Computed values

compound, symmetry, functional, result
MoWVTa, "F-43m, no. 216", r2SCAN meta-GGA, Mo 4d electron count per atom (filled states) 5.3; EF-referenced center of mass of the occupied Mo 4d partial DOS -2.30 eV
CrHgF5, "C2/c, no. 15", r2SCAN+U, Hg 5d electron count per atom (filled states) 9.9; centroid of the occupied Hg 5d PDOS (E_VBM = 0) -4.53 eV; Cr 3d electron count per atom (filled states) 3.8; centroid of the occupied Cr 3d PDOS (E_VBM = 0) -2.04 eV; F 2p electron count per atom (filled states) 5.7; centroid of the occupied F 2p PDOS (E_VBM = 0) -3.60 eV
AuTbSrTe3, "Cmcm, no. 63", r2SCAN+rVV10, Tb 5d electron count per atom (filled states) 2.0; Au 5d electron count per atom (filled states) 9.8; centroid of the occupied Au 5d PDOS (E_VBM = 0) -4.43 eV; Te 5s electron count per atom (filled states) 1.8; centroid of the occupied Te 5s PDOS (E_VBM = 0) -11.35 eV; Te 5p electron count per atom (filled states) 4.8
InRu4Y5, "P4/mmm, no. 123", r2SCAN meta-GGA, In 5p electron count per atom (filled states) 2.2; EF-referenced center of mass of the occupied In 5p partial DOS -1.98 eV
Hf2Rh5Sn, Pbam, r2SCAN meta-GGA, Hf 5d electron count per atom (filled states) 2.8; EF-referenced center of mass of the occupied Hf 5d partial DOS -3.16 eV; Rh 4d electron count per atom (filled states) 8.3; EF-referenced center of mass of the occupied Rh 4d partial DOS -2.65 eV; Sn 5s electron count per atom (filled states) 1.2; EF-referenced center of mass of the occupied Sn 5s partial DOS -8.75 eV
Sn2Ni2TaY, "Pmn21, no. 31", r2SCAN meta-GGA, Y 4d electron count per atom (filled states) 2.3; centroid of the occupied Y 4d PDOS (E_VBM = 0) -2.05 eV; Ta 5d electron count per atom (filled states) 4.0; centroid of the occupied Ta 5d PDOS (E_VBM = 0) -2.22 eV; Ni 3d electron count per atom (filled states) 8.8; centroid of the occupied Ni 3d PDOS (E_VBM = 0) -2.10 eV
Ba2YMnS5, Cmc21, r2SCAN+rVV10, Ba 5p electron count per atom (filled states) 6.0; centroid of the occupied Ba 5p PDOS (E_VBM = 0) -11.96 eV; Y 4d electron count per atom (filled states) 1.8; Mn 3d electron count per atom (filled states) 5.4; centroid of the occupied Mn 3d PDOS (E_VBM = 0) -2.75 eV; S 3p electron count per atom (filled states) 5.0
Au2BaSiTe4, "I222, no. 23", r2SCAN+rVV10, Ba 5p electron count per atom (filled states) 6.0; centroid of the occupied Ba 5p PDOS (E_VBM = 0) -14.11 eV; Au 5d electron count per atom (filled states) 9.8; centroid of the occupied Au 5d PDOS (E_VBM = 0) -3.86 eV; Si 3p electron count per atom (filled states) 2.5; Te 5s electron count per atom (filled states) 1.8
In2AgMg4Ba, "R-3m, no. 166", r2SCAN meta-GGA, In 5p electron count per atom (filled states) 3.6; EF-referenced center of mass of the occupied In 5p partial DOS -1.97 eV
InCo2Sm, "Pmma, no. 51", r2SCAN meta-GGA, Sm 5d electron count per atom (filled states) 2.4; EF-referenced center of mass of the occupied Sm 5d partial DOS -2.36 eV; Co 3d electron count per atom (filled states) 7.7; EF-referenced center of mass of the occupied Co 3d partial DOS -2.74 eV; In 5s electron count per atom (filled states) 1.2; EF-referenced center of mass of the occupied In 5s partial DOS -6.05 eV
Ni3CoF8, C222, r2SCAN+U, Ni 3d electron count per atom (filled states) 8.1; centroid of the occupied Ni 3d PDOS (E_VBM = 0) -2.59 eV; Co 3d electron count per atom (filled states) 7.1; centroid of the occupied Co 3d PDOS (E_VBM = 0) -2.06 eV; F 2p electron count per atom (filled states) 5.7; centroid of the occupied F 2p PDOS (E_VBM = 0) -3.96 eV
Mg4Ga5, C2/m, r2SCAN meta-GGA, Ga 4s electron count per atom (filled states) 1.4; EF-referenced center of mass of the occupied Ga 4s partial DOS -6.18 eV; Ga 4p electron count per atom (filled states) 2.7; EF-referenced center of mass of the occupied Ga 4p partial DOS -3.29 eV